Simulation summary

* Ge_Hf near the a-HfO2/a-SiO2 interface, 0.1 Å into the amorphous HfO2 from interface 2, at a site bonded to 7 O, Fermi level at the VBM of amorphous HfO2, against Ge and hcp Hf: HISS (remark: one site in one model; a hybrid's energy for a metal is a doubtful reference; not checked against measurements) formation energy (charge 0) 6.85 eV, formation energy (charge -1) 11.15 eV
* gaseous SnMe(CF3), name: methyl(trifluoromethyl)tin: binary-encounter-Bethe (BEB) theory on G0W0 levels//ωB97X-D3(BJ) (remark: not checked against measurements) electron energy at the peak of the ionization cross section 85 eV
* HfO2/SiO2 on Si0.75Ge0.25(001) strained to Si, added S atom (bonded to 1 Si at 2.04 Å; 0.4 Å into the amorphous SiO2 from the Si0.75Ge0.25/SiO2 interface at the channel's upper face) at a Si dangling bond (backed by one Ge, one O and one Si) with added S (charge -1; 0.2 Å into the Si0.75Ge0.25 from the Si0.75Ge0.25/SiO2 interface at the channel's upper face) in a stack: DFT-HSE06 (remark: one small model of the interface; the alloy is an ordered stand-in) intrinsic-atomic-orbital (IAO) charge of S (ground state) -0.67 e
* a-InGaZnO (In:Ga:Zn = 1:1:4), O atom (bonded to 1 In, 1 Ga and 1 Zn; 2.81 Å from the defect) at an O vacancy holding one H (charge +1; as H on metal; the missing O was bonded to 1 In and 3 Zn; nearest metals Zn at 1.8 Å, Zn at 1.8 Å, Zn at 2.0 Å, In at 2.4 Å and Ga at 3.6 Å): LAK on r2SCAN geometries (remark: such values missed their lab check; a learned potential made the glass) quadrupole coupling C_Q of ¹⁷O 4.55 MHz
* excess nitrogen atom in a-Ru70Ta30, mean over sampled cells, zero-point vibrations neglected: DFT-r2SCAN (remark: not checked against measurements; the glass itself settled at a site, which makes this unsure; a most stable site has a host atom moved to another place, and a lower one may have been missed; for H in metallic glasses such barriers are mostly above the measured ones; a learned potential made the glass) activation energy of diffusion 1.73 eV
* cubic TiN (Fm-3m, No. 225), close-packed B-type step (triangular microfacet) on the Ti-terminated (111) surface, monolayer-high unreconstructed step from the (331) vicinal surface, terrace width 6.0 Å, most stable edge termination in PBEsol for μ midway between the elemental limits, lowest-coordinated edge atom Ti (CN 3), N excess of 0.67 atoms per step period over bulk plus terraces: DFT-PBEsol (remark: such dipoles came out smaller than the few measured ones) step dipole moment per period (positive if it lowers the work function) 0.439 D
* unsupported 6-cation-layer Hf0.5Zr0.5O2 (001) slab cleaved from the antipolar Pbca phase, indices in the a, b, c = 10.0, 5.2, 5.1 Å setting, Hf/Zr alternating plane by plane, after adsorption of 2 HF per side per 53 Å² cell: r2SCAN+rVV10 (remark: not checked against measurements) change from the bulk in the spacing between cation layers 1 and 2 (counted from the surface, mean of both faces) -2.6 %, change from the bulk in the spacing between cation layers 2 and 3 (counted from the surface, mean of both faces) -0.1 %, change from the bulk in the spacing between cation layers 3 and 4 (counted from the surface, mean of both faces) -0.4 %
* NbN (P-6m2), O trapped at a vacancy of N, O next to 6 Nb and 2 N, including the vacancy's formation, O taken from O2 gas, removed N referred to the pure element: RPBE on rescaled r2SCAN geometries (remark: not checked against measurements) solution energy (without zero-point energy) -1.19 eV, solution energy (with zero-point energy from r2SCAN) -1.16 eV
* monoclinic (P21/c) Hf0.5Zr0.5O2 with Ti on 12.5% of the cation sites, clamped to the polar phase's (001) plane at -2% biaxial strain, in its own lowest orientation, one quasi-random Hf14Zr14Ti4O64 cell: HSE06 on r2SCAN+rVV10 geometries (remark: not checked against measurements) energy relative to the polar Pca21 film -60.6 meV per formula unit
* cubic NbC (Fm-3m, No. 225), Ge diffusion by exchange with a vacancy, occupying the Nb lattice site, associated with a missing Nb atom: DFT-r2SCAN Bader charge of Ge (in the lowest state) 1.39 e, magnetic moment of Ge (in the lowest state) 0 μB, relaxation volume (in the lowest state) -3.1 Å³, shortest Ge-C distance (in the lowest state) 2.07 Å
* Ni(CH2CHCH2)Cp adsorbed on Si-terminated NiSi2(111) precovered with 5.2 CH3 per nm², lateral cell area: 1.15 nm²: rev-vdW-DF2 shortest bond from adsorbate Ni to surface Si 2.33 Å, shortest bond from adsorbate C to surface Si 1.93 Å, longest Ni-C bond length within the adsorbate 2.25 Å, longest C-C bond length within the adsorbate 1.51 Å
* initially bare α-quartz SiO2(0001), closed by siloxane bridges, then modified (added HF: 0.7 per nm²), recoil ejection of SiF from the surface, kick along the outward normal to the group SiF as a whole, which has 3 Si-O bonds to the surface and whose Si lies 1.52 Å below the highest atom, 1.44 nm² cell at 0 K, one trajectory after a recoil of 23.94 eV: r2SCAN molecular dynamics largest displacement in the slab (as the SiF comes clear) 1.01 Å
* SrZrO3 perovskite (2 Sc_Zr + 1 O vacancy per 8 f.u.), lowest-energy configuration found, zero stress, space group Pm, pseudocubic axes a ≤ b ≤ c, single-domain response at 0 K and constant strain: r2SCAN+rVV10 with PBEsol's Born charges and ε∞ (remark: this method missed its lab check) mean static permittivity 29.3, static permittivity along a 31.7, static permittivity along b 28.2, static permittivity along c 28.0
* wurtzite ZnO (P63mc, No. 186), C dopant on an O site, total magnetization (μB): 0 for q = +6, 1 for q = +5, metastable minimum for q = +6: DFT-HSE06 (remark: one charge is never the lowest (negative U); an unsure charge correction) mass-weighted displacement ΔQ between the charge states (+6/+5) 9.89 amu^½ Å, largest displacement of an atom between the charge states (+6/+5) 0.83 Å
* gas-phase ligand-exchange reaction SiF4 + SiCl(CH3)3 → SiClF3 + SiF(CH3)3: r2SCAN-D4//ωB97X-D3(BJ) (remark: not checked against measurements) activation enthalpy at 298 K (from separated reactants, singlet path) 147.9 kJ/mol
* glassy InGaZnO4, In atom (with a share of the trapped electrons; neighbours O at 2.06, 2.20 and 2.30 Å; nearest metal Zn at 2.64 Å; 3.51 Å from the defect) at interstitial H (charge -1; as a hydroxyl; nearest metals Ga at 2.6 Å, Ga at 2.7 Å, In at 2.9 Å, Ga at 3.0 Å and Ga at 3.4 Å): DFT-r2SCAN (remark: not checked against measurements; a learned potential made the glass; metals trap two of the electrons, and in HSE06 such forms are almost never as stable as charge +1; includes a lasting rearrangement of the glass; without the cell's charged background, about 0.2 eV higher per unit of positive charge; with the core hole its sign may differ) initial-state In 1s binding-energy shift (relative to its element's mean in the defect-free film) 0.30 eV, initial-state In 1s binding-energy shift (relative to the same atom without the defect) 0.14 eV